MgAg2SiS4 (space group I-42m); HSE; calculated largest energy gap near the Fermi level: 2.639 eV; calculated ε(lowest unoccupied) − ε(highest occupied): 2.639 eV